Computed values

Ti2Ni2Sn (#127), Sn-119 Mossbauer data | r2SCAN meta-GGA | Sn IS vs. CaSnO3 or SnO2 1.46 mm/s | Mössbauer quadrupole splitting of tin -0.97 mm/s | main component V_zz of the EFG tensor at Sn 11.7 ×10²¹ V/m² | η_Q(Sn) 0.00
KLiTeI6 (#149) | r2SCAN+rVV10 shifted to the HSE06 gap | calculated onset energy in excess of the band gap E_g 0.02 eV | direct optical absorption onset E_onset at 10 μm⁻¹ 2.62 eV | direct contribution to the absorption coefficient at 589 nm 0.00 per μm | theoretical maximum power conversion efficiency of a 0.5 μm thick solar cell from direct absorption 12.4 %
PrZnSn (#194) | r2SCAN meta-GGA | color coordinate L* 75 | color coordinate a* 3 | CIELAB b* (+ yellow, − blue) -2 | colour coordinate C* (CIELAB) 3
MnNi4Pt (#216) | r2SCAN meta-GGA | 450 nm reflectance 58 % | 550 nm reflectance 58 % | 633 nm reflectance 62 % | 650 nm reflectance 61 %